Computed values

According to r2SCAN+rVV10, cubic In₃₁RhSb₃₂ [P4̄3m] has a volume per atom of 34.3 Å3/atom.

According to LDA, trigonal Ni₂Te [P3̄m1] has a shear modulus of elasticity of 17 GPa and a Young's modulus E of 48 GPa.

According to r2SCAN+rVV10, trigonal Bi₂Mg₂Ca [P3̄m1] has a shear modulus of elasticity of 26.8 GPa and a Young's modulus E of 65.8 GPa.

According to r2SCAN, tetragonal CuMn₃La₂Ge₄ [P4̄m2] (remark: the magnetic order is undecided) has a total magnetic moment per atom of 0.00 μB per atom.

According to G0W0 from HSE06, LiNbO3-type TiMnO₃ (start: HSE06) has an Eg (G0W0/HSE06) of 3.93 eV, a spin-conserving Eg^dir (G0W0/HSE06) of 3.94 eV, a CBM spin splitting ΔE_CBM (G₀W₀/HSE06) of 0.00 eV and a VBM exchange splitting ΔEex (G₀W₀/HSE06) of 0.00 eV.

According to r2SCAN, the (100) tetragonal GaCo₄Mn₃ surface [I4/mmm] (slab: large) has a DFT-r2SCAN adsorption energy of atomic carbon of 1.08 eV, a ΔE_CO* (r2SCAN) of -2.09 eV and a ΔE(C*) − ΔE(CO*) computed with r2SCAN of 3.17 eV.

According to r2SCAN+rVV10, averaged at 300 K, SrSiO3 [P-1] has a ⟨mh*⟩ of 3.36 m₀.

According to HSE06, tetragonal VAgN₂ [I4̄2d] has a calculated smallest direct band-gap energy Eg,dir of 1.81 eV.

At the r2SCAN level, the (100) surface of DyPaO4 [P4/mmm] shows a surface formation energy of 1.17 J m-2.

At the r2SCAN level, NiF3 [R-3] shows a density of 4.52 g/cm3 and a cohesive energy Ec of 3.77 eV atom⁻¹.

According to r2SCAN, tetragonal Pd₂Mg₄La [P4₂/mnm] has a bulk elastic modulus of 62 GPa.

According to DD-r2SCANH with spin-orbit coupling, H-type La2Si2O7 [P-1] has a calculated band gap of 8.31 eV.